DFT results

Compound & Case & Functional & Remark & IR band intensity per simulation cell (electric field along the surface normal) [km/mol] \\
\hline
α-cristobalite SiO2(101) with 4.9 single silanols per nm² & band of the O-H stretch of OH bonded to Hf and Si (one mode per cell) at the reacting site before the step O-HfCl2(OH)* + H2O → O-HfCl(OH)2* + HCl (earlier: HfCl4 binds at O-H and loses Cl as HCl, then H2O replaces the grafted group's Cl with OH, releasing HCl), 1.6 nm² cell & rev-vdW-DF2 & not checked against measurements & 6.3 \\
β-Si$_3$N$_4$(0001) surface terminated with 6.0 NH$_2$ and 6.0 NH per nm² & band of the antisymmetric N-H stretch of weakly hydrogen-bonded NH2 bonded to Hf and Si (one mode per cell) at the reacting site after the step N-Hf(NH2)(NEtMe)2* + NH3 → N-Hf(NH2)2(NEtMe)* + HNEtMe (earlier: Hf(NEtMe)4 binds at N-H and loses NEtMe as HNEtMe, then NH3 replaces the grafted group's NEtMe with NH2, releasing HNEtMe), in-plane cell area of 1.5 nm² & rev-vdW-DF2 & not checked against measurements; the product may have lower forms & 0.3 \\
bare Si(001)-2×1 & band of the twist of SiH2 bonded to C and Ge (mixed with the rock of CH3 bonded to Si; one mode per cell) at the reacting site after the step SiH3CH3(g) → SiH2CH3* + H* (at neighbouring atoms of two dimers in one row (bare Ge and bare Ge)), in-plane cell area of 2.4 nm² & r2SCAN+rVV10 & not checked against measurements; the product may have lower forms & 0.0 \\
clean (0001) surface of ruthenium & band of the C-H stretch of CH3 bonded to N (the 7th highest in wavenumber of 7 such; one mode per cell) at the reacting site after the step Ta(NMe2)5 → Ta(NMe2)4* + NMe2*, in-plane cell area of 1.0 nm² & r2SCAN+rVV10 & not checked against measurements; the product may have lower forms & 0.3 \\
a-InGaZnO$_4$ (6.9 OH/nm²) & band of the C-C stretch of CH3 bonded to C (mixed with the rock of CH3 bonded to C; skeletal bend at C bonded to three C and N; the highest in wavenumber of 3 such; 2 modes per cell) at the reacting site before the step O-H* + O-SiH2(NHtBu)* → (O)2SiH2* + tBuNH2 (earlier: SiH2(NHtBu)2 binds at O-H and loses NHtBu as tBuNH2), in-plane cell area of 1.2 nm² & rev-vdW-DF2 & not checked against measurements; one small patch, and a learned potential made the glass & 17 \\